First-principles data

crystal & symmetry & system & functional & remark & highest zone-center phonon [cm-1] \\
\hline
Sn2Cd3S3Se2 & R3m & - & PET-OMat-S (machine-learned potential) & without LO-TO splitting & 260 \\
rhombohedral BeZn4S3Se2 & R3m & - & DFT-PBEsol & without LO-TO splitting & 591 \\
triclinic C28H24N2O4S4 & P-1 & at 0.5 GPa & r2SCAN+D3(BJ) & without LO-TO splitting & 3232 \\
orthorhombic bismuth lead niobium oxide (BiPb2NbO6) & Amm2 & - & MACE-MPA-0 (machine-learned potential) & without LO-TO splitting & 755 \\